DFT results

r²SCAN+rVV10 gives Mo(CO)6 adsorbed on a full inhibitor layer of butyltrihydroxysilane (bound by Si(nBu)(OH)3 → SiC4H11O3* + ½ H2; 5.2 per nm²), less one molecule per cell, on bare Mo(110) (1.54 nm² cell) (remark: the reference layer relaxed to a lower form) a d(O_mol···H_inh), shortest of 2.49 angstrom, a height of the precursor Mo atom above the topmost heavy atom of the undisturbed layer of 1.9 angstrom and a Bader charge of the adsorbate of -0.06 e. optB88-vdW//r²SCAN+rVV10 gives the reaction C4H9S* → C4H9* + S* at a full inhibitor layer of butanethiol (bound by BuSH → C4H9S* + ½ H2; 5.3 per nm²) on W(110), with half a layer of O in threefold hollows (2×1) (1.70 nm² cell) (remark: r2SCAN+rVV10 missed its lab check on layers' densities and losses) an activation barrier of 0.92 eV. transition-state theory on ωB97M-V//r²SCAN+rVV10 gives H2 adsorbed on amorphous HfO₂ at a coverage of 6.7 OH/nm² after conversion of one O-H* site to O-Mo(NᵗBu)₂(NMe₂)* by Mo(NᵗBu)₂(NMe₂)₂ with release of HNMe₂ (surface cell area 2.39 nm², p = 10 Pa) (remark: not checked against measurements; one patch of a glass that a learned potential made; the reference surface relaxed to a lower form) a log10 of the equilibrium site occupancy (fraction of sites) by the intact molecule at 250 °C, neglecting reactions of -7.5. optB88-vdW//r²SCAN+rVV10 gives tricarbonyl(trimethylenemethane)ruthenium adsorbed on a full inhibitor layer of p-toluidine (bound by toluidine → C7H8N* + ½ H2; 5.6 per nm²), less one molecule per cell, on pristine (100) surface of TiN (simulation cell cross-section 1.78 nm²) (remark: not checked against measurements; its electronic state is in doubt) an adsorption energy of the intact molecule, negative when bound of -0.62 eV. transition-state theory on ωB97M-V//r²SCAN+rVV10 predicts that the reaction O-[C3H9Si]* + ZnEt2 → O-ZnEt* + [C3H9Si]Et (ZnEt2 = diethylzinc) at a full inhibitor layer of (dimethylamino)trimethylsilane (bound by SiMe3(NMe2) + H* → SiC3H9* + C2H7N; 2.7 per nm²) on amorphous Al₂O₃ surface with an OH density of 7.2 nm⁻² (surface cell area 1.11 nm², p = 10 Pa) (remark: not checked against measurements; one patch of a glass that a learned potential made; the slab has a lower form; with estimated vibrations) has a log10 of the forward rate constant from the adsorbed state (s⁻¹) at 250 °C of -6.0. optB88-vdW//r²SCAN+rVV10 gives the reaction O-H* + Mo(MeCp)(CO)2(NO) → O-Mo(CO)2(NO)* + MeCpH (Mo(MeCp)(CO)2(NO) = dicarbonyl(methylcyclopentadienyl)(nitrosyl)molybdenum) at a full inhibitor layer of acetic acid (bound by AcOH + OH* → C2H3O2* + H2O; 3.4 per nm²), less one molecule per cell, on amorphous SiO₂ surface with an OH density of 4.1 nm⁻² (simulation cell cross-section 1.45 nm²) (remark: not checked against measurements; one patch of a glass that a learned potential made; the slab has a lower form) a ΔE, separated reactants → adsorbed products of -0.61 eV and an overall reaction energy, separated reactants to separated products of 0.07 eV. transition-state theory on rev-vdW-DF2//r²SCAN+rVV10 predicts that the reaction Ge2H6 → GeH2(GeH3)* + H* (opening one of the surface's Si-Si bonds) on Si(110):H with one Si–H bond per top-layer atom (surface cell area 1.25 nm², p = 10 Pa) (remark: this method missed its lab check on sticking probabilities; a higher saddle may lie on the way; other bonds change too; the product can fall back, so it assumes a further step that takes 1 s) has a log10 of the net turnover frequency in s⁻¹ at 150 °C, neglecting competing reactions of -23.4, a log10 of the net turnover frequency in s⁻¹ at 250 °C, neglecting competing reactions of -19.2, a log10 of the net turnover frequency in s⁻¹ at 350 °C, neglecting competing reactions of -17.9 and a log10 of the net turnover frequency in s⁻¹ at 450 °C, neglecting competing reactions of -17.1. transition-state theory on rev-vdW-DF2//r²SCAN+rVV10 gives H2 adsorbed on amorphous MoO3 with 4.1 OH per nm² (a model of molybdenum's native oxide), carrying the product of O-H* + MoO2(acac)2 → O-MoO2(acac)* + Hacac (simulation cell cross-section 1.46 nm²) (remark: not checked against measurements; one patch of a glass that a learned potential made; the precursor's own reaction is doubtful) a log10 k_des (k_des in s⁻¹) for desorption of the intact molecule at 150 °C of 12.3, a log10 k_des (k_des in s⁻¹) for desorption of the intact molecule at 250 °C of 12.3, a log10 k_des (k_des in s⁻¹) for desorption of the intact molecule at 350 °C of 12.3 and a log10 k_des (k_des in s⁻¹) for desorption of the intact molecule at 450 °C of 12.3. optB88-vdW//r²SCAN+rVV10 gives the reaction Ru(tmm)(CO)3 → C7H5O3Ru* + H* (by C-H scission; Ru(tmm)(CO)3 = tricarbonyl(trimethylenemethane)ruthenium) at a full inhibitor layer of p-toluidine (bound by toluidine → C7H8N* + ½ H2; 1.9 per nm²) on clean Ru(0001) (simulation cell cross-section 1.57 nm²) (remark: not checked against measurements; no path to this product was searched; the inhibitors move aside, over an unknown barrier) a ΔE, separated reactants → adsorbed products of -1.62 eV. transition-state theory on r²SCAN+rVV10 predicts that tricarbonyl(trimethylenemethane)ruthenium adsorbed on a full inhibitor layer of octylphosphonic acid (bound by OctPO3H2 → PC8H18O3* + ½ H2; 5.4 per nm²) on clean Cu(111) (surface cell area 1.48 nm², p = 10 Pa) (remark: not checked against measurements; with estimated vibrations) has a log10 of the equilibrium site occupancy (fraction of sites) by the intact molecule at 250 °C, neglecting reactions of -11.2. optB88-vdW//r²SCAN+rVV10 predicts that the reaction Ru(EtCp)(dmpd) → C14H19Ru* + H* (by C-H scission, on the surface's metal atoms; Ru(EtCp)(dmpd) = (2,4-dimethylpentadienyl)(ethylcyclopentadienyl)ruthenium) on clean c-TaN(100), distorted (simulation cell cross-section 1.54 nm²) (remark: r2SCAN+rVV10 missed its lab check on barriers; a higher saddle may lie on the way; a structure isn't fully relaxed; crowded by its periodic images; its electronic state is in doubt; other bonds change too; the adsorbed molecule has a nearly broken bond; the ideal slab's distortion is peculiar to this cell) has an activation energy from the adsorbed state of 1.60 eV. transition-state theory on HSE06-D3(BJ)//r²SCAN+rVV10 gives the reaction N-H* + Ru(C6H6)(chd) → N-Ru(C6H6)(chd·H)* (Ru(C6H6)(chd) = (benzene)(1,3-cyclohexadiene)ruthenium) on β-Si₃N₄(0001) slab carrying 6.0 OH and 6.0 NH surface groups per nm² (surface cell area 1.50 nm², p = 10 Pa) (remark: r2SCAN+rVV10 missed its lab check on sticking probabilities; a higher saddle may lie on the way; a lower path may exist; a spin crossing wasn't calculated; other bonds change too; the saddle may be that of another motion; the slab has a lower form; with estimated vibrations) a log10 of the forward rate constant from the adsorbed state (s⁻¹) at 250 °C of -13.8. r²SCAN+rVV10 gives the reaction Mo(cht)(CO)3 → Mo(cht)(CO)2* + CO (Mo(cht)(CO)3 = tricarbonyl(cycloheptatriene)molybdenum) on hydroxylated monoclinic ZrO2(-111), with 4.5 bridging OH per nm² (1.33 nm² cell) a length of the Mo-O bond created by the reaction, measured in the product of 2.19 angstrom. transition-state theory on optB88-vdW//r²SCAN+rVV10 predicts that the reaction [C5H14NSi]* + CoCp(CO)2 → C5H5* + [C5H14NSi]Co(CO)2* (CoCp(CO)2 = dicarbonyl(cyclopentadienyl)cobalt) at a full inhibitor layer of (dimethylamino)trimethylsilane (bound by SiMe3(NMe2) → SiC5H14N* + ½ H2; 2.0 per nm²) on clean Co(0001) (surface cell area 1.47 nm², p = 10 Pa) (remark: not checked against measurements; from a constrained structure, not a true saddle; with estimated vibrations) has a log10 of the net turnover frequency in s⁻¹ at 150 °C, neglecting competing reactions of -21.7, a log10 of the net turnover frequency in s⁻¹ at 250 °C, neglecting competing reactions of -15.1 and a log10 of the net turnover frequency in s⁻¹ at 350 °C, neglecting competing reactions of -11.7. optB88-vdW//r²SCAN+rVV10 predicts that the reaction RuCpEt(CO)2 → Ru(C5H5)(CO)2* + Et* (RuCpEt(CO)2 = dicarbonyl(cyclopentadienyl)(ethyl)ruthenium) on non-crystalline RuO₂ skin on Ru(0001) carrying 3.8 OH groups per nm² (native oxide of ruthenium, modelled) (simulation cell cross-section 1.57 nm²) (remark: r2SCAN+rVV10 missed its lab check on barriers; its electronic state is in doubt; one patch of a glass that a learned potential made) has an activation energy from the adsorbed state of 0.88 eV and an apparent activation energy relative to the separated reactants of -0.21 eV. transition-state theory on rev-vdW-DF2//r²SCAN+rVV10 predicts that the reaction N-H* + Ru(PhEt)(Et-chd) → N-Ru(PhEt)(Et-chd·H)* (Ru(PhEt)(Et-chd) = (1-ethyl-1,4-cyclohexadiene)(ethylbenzene)ruthenium) on amorphous Si₂N₂O substrate exposing 1.7 NH₂, 3.4 OH and 3.4 NH sites per square nanometer (surface cell area 1.18 nm², p = 10 Pa) (remark: this method missed its lab check on sticking probabilities; a lower path may exist; its edge-sharing tetrahedra may be unusually reactive; one patch of a glass that a learned potential made; the slab has a lower form; with estimated vibrations) has a log10 of the forward rate constant from the adsorbed state (s⁻¹) at 250 °C of -4.6.